Computed values

compound, symmetry, theory, energy of mixing from InGaAlSb3 and InGaAlAs3 in the Imm2 structure [meV/atom]
InGaAlSb2As, C2, PBEsol, 14.36